DFT results

- hydrogen interstitial defect in a-In-Al-O, In/Al = 2/1: DD-PBE0 (remark: a learned potential made the glass; leaves out levels buried in the valence band) standard deviation over sites of the filled Kohn-Sham level of H (charge -1) 0.21 eV